* trigonal ZnCdTe2(11-20) slab in P3m1, 9.0 Å film: PW91 (remark: doubtful: it includes the strain energy of another functional's geometry) surface energy σ 0.2 J/m2
* scheelite-type PbWO4 in I41/a, (001) surface, 6.1 Å film: PET-OMat-S (machine-learned potential) surface energy σ 0.2 J/m2
* chalcopyrite InCuSe2(110) slab in I-42d, 6.1 Å film: GGA-PBE (remark: doubtful: it includes the strain energy of another functional's geometry) surface energy σ 0.3 J/m2
* Al5InAs6 in Cm, (010) surface, 18.3 Å film: PET-OMAD-S (machine-learned potential) surface energy σ 0.8 J/m2
* orthorhombic NiRu3(110) slab in Pmmm, 4.3 Å film: GGA-PBEsol surface energy σ 2.5 J/m2
* rhombohedral SiC(11-20) slab in R-3m, 9.3 Å film: GGA-PBE surface energy σ 2.4 J/m2 [measured: SiC (phase not stated): mean surface energy = 2.8 J/m² (ceramic)]
* trigonal InGaAsSb(11-20) slab in P3m1, 4.4 Å film: GGA-PBEsol (remark: doubtful: it includes the strain energy of another functional's geometry) surface energy σ 0.4 J/m2
* monoclinic AlGa4InN6(010) slab in Cm, 9.8 Å film: CHGNet 0.3.0+D3(BJ) (machine-learned potential) surface energy σ 1.4 J/m2
* beta-AlPt(110) slab, 17.3 Å film: MEAM (force field) surface energy σ 1.9 J/m2
* trigonal MoTiC(11-20) slab in P3m1, 6.0 Å film: DFT-LDA (remark: doubtful: it includes the strain energy of another functional's geometry) surface energy σ 3.5 J/m2
* rhombohedral Ba2N(11-20) slab in R-3m, 6.0 Å film: PET-OMAD-S (machine-learned potential) surface energy σ 0.3 J/m2
* hexagonal Cd3Sc(0001) slab in P6_3/mmc, 12.0 Å film: SevenNet-l3i5 (machine-learned potential) surface energy σ 0.7 J/m2
* tetragonal CdBaPF(100) slab in P4/nmm, 13.1 Å film: PW91 (remark: doubtful: it includes the strain energy of another functional's geometry) surface energy σ 0.6 J/m2
* ZrO2 in P42/nmc, (101) surface, 11.8 Å film: rigid-ion Morse (force field) (remark: doubtful: this method may have relaxed the cell to another structure than the given one) surface energy σ 1.6 J/m2 [measured: ZrO2 (tetragonal, P42/nmc): mean surface energy = 0.9 J/m² (powder, nanostructure, surface enthalpy, nanocrystalline, area from XRD crystallite size, oxide melt solution calorimetry)]
* monoclinic Ge2SiN4(010) slab in P2_1/m, 7.6 Å film: GGA-PBEsol (remark: doubtful: it includes the strain energy of another functional's geometry) surface energy σ 2.3 J/m2
* cubic Ga2RuLi(110) slab in Fm-3m, 4.3 Å film: GGA-PBEsol (remark: doubtful: it includes the strain energy of another functional's geometry) surface energy σ 1.1 J/m2